Simulation summary

crystal; space group; system; theory; energy ħω of the lower of the two H modes transverse to the diffusion path (frozen lattice) [meV]; higher H vibrational frequency ħω normal to the jump path in a rigid host lattice [meV]
Ti5Si3; P63/mcm; H migration by the interstitial mechanism, at the highest saddle for diffusion in three dimensions, H next to 2 Si and 4 Ti; r²SCAN; 77; 174